First-principles data

formula & space group & functional & remark & result \\
\hline
Al9 Co2 La1 & #141 & r²SCAN & - & optical dielectric constant (real part, 633 nm) -0.91; ε$_2$ at 633 nm 29 \\
Mn2Co4Ga2C & I4/mmm & r²SCAN & - & color coordinate L* 76; redness (a*) -3; b* 1; CIELAB chroma C* 3 \\
In1 Pd5 Zn4 & #123 & r²SCAN & elastically unstable & D$_{calc}$ 10.3 g/cm³ \\
Rb2 Te3 Zn2 & #12 & r²SCAN+rVV10 & - & energy above hull (E$_{hull}$) 69 meV atom⁻¹; cohesion energy 2.62 eV/atom; D$_{calc}$ 4.60 g/cm³; formation energy E$_f$ calculated with spin–orbit coupling (SOC) -0.820 eV/atom \\
Cu1 Ge1 Nb1 & #62 & r²SCAN & - & formation energy from the elements -0.33 eV/atom \\
Co2 Cr1 Mn1 & #123 & r²SCAN & - & volume 11.4 Å³ per atom \\
Ce2N2Se & P-3m1 & r²SCAN & - & energy spacing of the two uppermost valence bands 0.25 eV \\
Cl8 Hf1 K2 & #12 & r²SCAN+rVV10 & - & calculated energy band gap 3.25 eV \\